Computed values

Compound	Space group	System	Theory	Remark	Solute–vacancy binding energy (positive = attractive) [eV]
Ru2Al3	I4/mmm	Cr migration by the vacancy mechanism, on Al's site, paired with a vacancy of Al	PBEsol on r²SCAN geometries	not checked against measurements	0.34
iridium dioxide	P4₂/mnm, #136	vacancy-assisted Zr migration, on Ir's site, paired with a vacancy of Ir	PBEsol on r²SCAN geometries	not checked against measurements; a structure wasn't relaxed in its final electronic state	0.27
molybdenum phosphide	P-6m2, #187	vacancy-assisted Fe migration, on P's site, paired with a vacancy of P	optB86b-vdW on r²SCAN geometries	not checked against measurements	0.01
Mo2C	Pbcn	Na migration by the vacancy mechanism, on Mo's site, paired with a vacancy of Mo, axes a < c < b	r²SCAN	not checked against measurements	0.81
NbN	P-6m2	Cd migration by the vacancy mechanism, on Nb's site, paired with a vacancy of Nb	optB86b-vdW on r²SCAN geometries	not checked against measurements	0.59
diniobium nitride	P-31m, #162	vacancy-assisted Y migration, on Nb's site, paired with a vacancy of Nb	r²SCAN	not checked against measurements	0.12
purple gold	Fm-3m, #225	vacancy-assisted Ge migration, on Al's site, paired with a vacancy of Al	PBEsol on r²SCAN geometries	not checked against measurements	0.27
rhodium aluminide	Pm-3m, #221	vacancy-assisted Zr migration, on Al's site, paired with a vacancy of Al	r²SCAN	not checked against measurements	0.14
titanium monosilicide	Pnma, #62	vacancy-assisted Re migration, on Ti's site, paired with a vacancy of Ti, axes b < c < a	PBEsol on r²SCAN geometries	not checked against measurements	0.42
titanium disilicide	Cmcm, #63	vacancy-assisted Ga migration, on Si's site, paired with a vacancy of Si, axes a < c < b	PBEsol on r²SCAN geometries	not checked against measurements	-0.07
ZrC	Fm-3m	Cd migration by the vacancy mechanism, on Zr's site, paired with a vacancy of Zr	r²SCAN	not checked against measurements	3.06
ruthenium monosilicide	Pm-3m, #221	vacancy-assisted Mo migration, on Ru's site, paired with a vacancy of Ru	optB86b-vdW on r²SCAN geometries	not checked against measurements; may not be converged with the cell's size	-0.14
molybdenum monocarbide	P-6m2, #187	vacancy-assisted In migration, on Mo's site, paired with a vacancy of Mo	r²SCAN	not checked against measurements; the host rearranges differently round the pair and the lone vacancy	0.84
dinickel silicide	Pnma, #62	vacancy-assisted Zn migration, on Ni's site, paired with a vacancy of Ni, axes b < a < c	RPBE on r²SCAN geometries	not checked against measurements	0.15
Al₃Ni₂	P-3m1, #164	vacancy-assisted Mo migration, on Ni's site, paired with a vacancy of Ni	r²SCAN	not checked against measurements	1.00
V2AlC	P63/mmc	W migration by the vacancy mechanism, on Al's site, paired with a vacancy of Al	PBEsol on r²SCAN geometries	not checked against measurements	-0.02
AlOs	Pm-3m, #221	vacancy-assisted Au migration, on Os's site, paired with a vacancy of Os	optB86b-vdW on r²SCAN geometries	not checked against measurements	0.25
ZrB2	P6/mmm	Ta migration by the vacancy mechanism, on Zr's site, paired with a vacancy of Zr	r²SCAN	not checked against measurements; may not be converged with the cell's size	0.37
zirconium mononitride	Fm-3m, #225	vacancy-assisted Ga migration, on N's site, paired with a vacancy of N	PBEsol on r²SCAN geometries	not checked against measurements	0.18
tungsten carbide	P-6m2, #187	vacancy-assisted Zr migration, on W's site, paired with a vacancy of W	optB86b-vdW on r²SCAN geometries	not checked against measurements; may not be converged with the cell's size	0.62